Calculations on the recoil ejection of SiH from the surface of Si(100)-(2×1), with one NH2 and one H on each dimer, and every NH2 on the same side of the row (center-of-mass impulse on SiH along the outward normal, with its Si atom 2.28 Å below the highest atom and 3 Si-Si bonds to the substrate, cell area 1.18 nm², T = 0 K) with r2SCAN molecular dynamics (remark: not checked against measurements) yield a residual outward E_trans of escaped SiH (est., E_recoil = 9.659 eV) of 0.28 eV and a residual outward E_trans of escaped SiH (est., E_recoil = 10.15 eV) of 1.54 eV.